missing nitrogen atom with 2 added hydrogen atoms near the interface of Si₃N₄ with the polar faces of GaN, 1.5 Å deep in a-Si₃N₄ on Ga-face GaN (0001), interface 1 by HSE06 (remark: one site in one model; the defect moves or rebonds away from this site; the passivant doesn't stay bonded at the defect; not checked against measurements) -> binding energy (positive if bound) relative to 2 separate atoms of interstitial H 1.8 Å into the amorphous Si3N4 (Fermi level at the VBM of GaN) -3.54 eV